{"formula": "K1 Nd3 Te8", "sg": "P2_1/c", "xc": "r2SCAN+rVV10", "electron DOS effective mass [m₀]": 0.71, "conduction-band effective DOS at 300 K [cm^-3]": 1.5e+19, "gap to the next-higher conduction band [eV]": 0.00, "effective mass (holes) [m₀]": 0.31, "effective hole mass for density of states calculations [m₀]": 2.2, "300 K effective density of valence-band states NV [cm^-3]": 8.4e+19}
{"formula": "K5AtO6", "sg": "C2/m", "xc": "r²SCAN", "electron DOS effective mass [m₀]": 0.76, "conduction-band effective DOS at 300 K [cm^-3]": 1.7e+19, "gap to the next-higher conduction band [eV]": 3.82, "effective mass (holes) [m₀]": 12, "effective hole mass for density of states calculations [m₀]": 19, "300 K effective density of valence-band states NV [cm^-3]": 2e+21}